Computed values

hcp-Hf symmetric tilt GB, GB plane (22-45), tilt axis [1-100] by DFT (r2SCAN) (remark: not checked against measurements; may depend on the cell's size; the boundary is a wide layer) → work of separation to the crystal's plain, relaxed faces 3.45 J/m²
HfO2/SiO2 (Al-doped) on Si(001), model's 2 Si atoms bonded to three Si and one O in the Si in a stack by PBEsol on HSE06 geometries (remark: atoms' shifts narrowly missed their lab check; one small model of the interface; the frozen core made Si's shifts 12% too large in test molecules) → mean initial-state Si 2p binding-energy shift (relative to the mean line inside the Si) 0.56 eV, lowest initial-state Si 2p binding-energy shift (relative to the mean line inside the Si) 0.54 eV, highest initial-state Si 2p binding-energy shift (relative to the mean line inside the Si) 0.57 eV
Pt(CH2CHCH2)2* → Pt(CH2CHCH2)* + CH2CHCH2* on Si-terminated PtSi(011) (b < a < c) by harmonic transition-state theory on rev-vdW-DF2 (remark: this method missed its lab check on barriers) → log10 of the forward rate constant in s⁻¹ (200 °C) 7.4, log10 of the forward rate constant in s⁻¹ (300 °C) 8.4, log10 of the forward rate constant in s⁻¹ (400 °C) 9.1, log10 of the backward rate constant in s⁻¹ (300 °C, per site at unit coverages) 7.2, log10 of the reaction probability per collision from the gas (300 °C) 0.0
Cl-substituted a-InGaZnO4 (initially bare, 7.7 O nm⁻² replaced, 2 Cl for each), removal of one surface atom as InCl3(g), periodic surface cell, 1.16 nm² in area by r2SCAN+rVV10 (remark: not checked against measurements; a rebuilt layer, which a real surface needn't reach; an upper bound; one patch of a glass that a learned potential made) → removal energy (at the easiest site found, with any ligands taken from the surface) 1.34 eV
initially bare rutile TiO2(110) surface at HCl coverage of 0.9 nm⁻², periodic surface cell, 1.15 nm² in area by r2SCAN+rVV10 (remark: from a provisional projection; sensitive to the slab's thickness) → mean Cl-Ti ICOHP (added Cl bonded to 1 Ti) -4.35 eV, mean Cl-Ti bond order ICOBI (added Cl bonded to 1 Ti) 0.88
substitutional defect Cd_W in an unsupported 2H-WSe2 sheet one monolayer thick by dielectric-dependent range-separated hybrid r2SCAN → highest stable charge 1 e, lowest stable charge -2 e
methyl-terminated OSG (SiCOH) with Me/Si = 1.0 (Si22C22O33H66 cell), reaction Si-CH3 + HF → Si-F + CH4 of one molecule with one Si-CH3 bond, representative scissile bond of 1.84 Å, attacked Si center bearing 3 O and 1 C, departing C bearing 3 H and 1 Si, angled 109°, 111° and 113° from that bond by rev-vdW-DF2 on r2SCAN+rVV10 geometries (remark: not checked against measurements; the glass is a bond-switching model) → energy of the molecule beside the bond before it reacts (relative to the free gas and the empty glass) -0.40 eV
Br⁻ + P channel in DEA to gaseous PBr by r2SCAN-D4//ωB97X-D3(BJ) (remark: not checked against measurements) → thermochemical threshold energy at 0 K -0.38 eV
second intermediate in the aqueous cleavage of the Si-O bond of Si(OSiH3)(OH)2-OSiH3 (a cluster model of SiO2) by H3PO4 with H3O⁺, 3 further explicit waters, etchant at 1 mol/L, its parts already together, associative path; at this point: adduct by ωB97M-V/SMD//B3LYP-D4 → Si-O Wiberg bond order (bond to the leaving group) 0.41, intrinsic atomic orbital charge on the central Si 1.88 e, intrinsic atomic orbital charge on the leaving O -0.85 e
second intermediate in the aqueous cleavage of the Ge-O bond of Ge(OH)F2-OGe(OH)3 (a cluster model of GeO2) by water, 3 further explicit waters, in pure water, associative path; at this point: adduct by B3LYP-D4/C-PCM → Ge-O distance (bond to the leaving group) 1.830 Å
a-In-Ga-O (cation ratio In:Ga = 1:5), O atom (bonded to 3 Ga; 3.28 Å from the defect) at interstitial H (charge -1; as H on metal; nearest metals Ga at 1.6 Å, In at 2.5 Å, Ga at 3.0 Å, Ga at 3.2 Å and Ga at 3.5 Å) by DFT (r2SCAN) (remark: not checked against measurements; a learned potential made the glass; usually not the lowest form at this charge; without the cell's charged background, about 0.2 eV higher per unit of positive charge; with the core hole its sign may differ) → initial-state O 1s binding-energy shift (relative to its element's mean in the defect-free film) -0.28 eV, initial-state O 1s binding-energy shift (relative to the same atom without the defect) 0.03 eV
gas-phase reaction RhCl3 + SiH4 → RhHCl2 + SiH3Cl by PBE0-D3(BJ) (remark: not checked against measurements; a ground state's spin is unsure) → reaction enthalpy at 298 K -104.4 kJ/mol, reaction entropy at 298 K and 1 bar 24 J/(mol K)
bare copper(111), reaction RuO4 → RuO3* + O* at a full inhibitor layer of aniline (bound by aniline → C6H6N* + ½ H2; 5.4 per nm²), less one molecule per cell,, 1.48 nm² of surface per supercell by optB88-vdW//r2SCAN+rVV10 (remark: not checked against measurements; from a constrained structure, not a true saddle; the top may be a constrained point on the way into the layer) → transition-state energy (relative to the separated reactants) 0.39 eV, shift of the transition-state energy by the inhibitor (inhibited less uninhibited surface, each at its best site) 2.29 eV
GaP (F-43m, #216), under uniaxial tension along [110], all other stress components relaxed by DFT (PBEsol) → true tensile stress (at 1% tensile strain) 1.33 GPa, true tensile stress (at 2.5% tensile strain) 3.23 GPa, true tensile stress (at 5% tensile strain) 6.09 GPa, true tensile stress (at 7.5% tensile strain) 8.56 GPa, true tensile stress (at 10% tensile strain) 10.7 GPa, true tensile stress (at 12.5% tensile strain) 12.4 GPa
gaseous InH(NMe2), name: (dimethylamido)hydridoindium by binary-encounter-Bethe (BEB) theory on Hartree-Fock orbitals with an ωB97M-V threshold (remark: not checked against measurements) → electron-impact ionization rate coefficient (Maxwellian electrons, kT = 2 eV) 7e-16 m³/s, electron-impact ionization rate coefficient (Maxwellian electrons, kT = 3 eV) 4e-15 m³/s, electron-impact ionization rate coefficient (Maxwellian electrons, kT = 5 eV) 2.1e-14 m³/s, electron-impact ionization rate coefficient (Maxwellian electrons, kT = 10 eV) 9.3e-14 m³/s
an isolated pair of neutral B and Si atoms, lowest electronic state found, relative to the separate atoms by scalar-relativistic MP2 (remark: not checked against measurements) → interaction energy (0.07 Å apart) 9135.2 eV, interaction energy (0.1 Å apart) 5436.4 eV, interaction energy (0.125 Å apart) 3821.1 eV, interaction energy (0.15 Å apart) 2823.1 eV, interaction energy (0.2 Å apart) 1717.2 eV, interaction energy (0.25 Å apart) 1147.5 eV
the reaction acac* + NH3* → Hacac* + NH2* on Mo(321), Hacac: acetylacetone (enol), acac: acetylacetonate by rev-vdW-DF2 (remark: this method missed its lab check) → activation barrier from the separately adsorbed reactants 0.89 eV
Ge4Se3S (P-1), interstitial C, an ordered alloy by r2SCAN+rVV10 with HSE06 band edges (remark: a lower state may be missing; a charge may not be stable) → transition level above valence band (-1/-2) 0.54 eV, transition level below conduction band (-1/-2) 0.92 eV
Mo2N (I41/amd, #141), Co diffusing by the vacancy mechanism, Mo-site substitutional–vacancy pair, vacancy also on the Mo site by DFT (r2SCAN) (remark: this method missed its lab check; the host's order may not be its lowest; the perfect host can distort, which makes this less sure; may not be converged with the cell's size; a lower path may be missing) → activation energy of diffusion at a fixed vacancy concentration 2.79 eV
reaction Ti(SH)3(g) + e⁻ → Ti(SH)2(g) + SH⁺(g) + 2e⁻ by r2SCAN-D4//ωB97X-D3(BJ) (remark: not checked against measurements) → thermochemical threshold energy at 0 K 13.88 eV
hexafluoroacetylacetone (enol) adsorbed on bare Ir(111), coverage 0.98 per nm², intact by r2SCAN+rVV10 → deformation energy of the surface 0.46 eV, deformation energy of the adsorbate 2.64 eV, interaction energy of the deformed adsorbate and surface -5.15 eV, nonlocal dispersion term of the adsorption energy -0.94 eV
Si, Cu(Si) defect, charge +1, spin 1, about C3v symmetry, nucleus: Cu with 4 Si at 2.35 to 2.42 Å, part of the defect and with the most spin by hybrid DFT (HSE06) (remark: the ground state is unsure) → net spin on the atom (in its Voronoi cell) 0.354 electrons, net s spin on the atom (in its PAW sphere) -0.003 electrons, net p spin on the atom (in its PAW sphere) 0.076 electrons, net d spin on the atom (in its PAW sphere) 0.068 electrons
SiCl2F* → SiCl2* + F* step on the Ni-terminated δ-Ni2Si(100) slab (axes b < a < c) by rev-vdW-DF2 → F-Si distance in the transition state (breaking bond) 2.26 Å, magnitude of the transition state's imaginary frequency (rigid slab) 172 cm-1, net Bader charge on the adsorbate in the transition state -0.60 e, zero-point correction to the forward barrier -0.03 eV
adsorbate-free CoSi2(111) cut to expose an intact Si-Co-Si sandwich layer, Cl atom (in Cl3Ti; bonded to Ti) of reacted TiCl4 (split into Cl3Ti (on Co and Si) and Cl (on Co and Si)), adsorption density 0.91 nm⁻² by RPBE ΔSCF on r2SCAN+rVV10 geometries (remark: its lab check passed, but had no case like this; other products may be lower) → core-level Cl 2p3/2 binding energy (from the Fermi level, calibrated to one measured line) 197.80 eV